Crystal, Space group, Method, Result
SnMgRb2Se2S2, #113, r²SCAN+rVV10, magnetic moment 0.00 μB per atom
InNaKRbCl6, #4, HSEsol, calculated band gap 5.26 eV
HfNa2O3(10-1) surface, #12, r²SCAN, surface energy 0.86 J/m²
TlNa7Cl8, #225, r²SCAN+rVV10, density 2.90 g/cm³; energy above competing phases 35 meV/atom; cohesive energy 3.29 eV/atom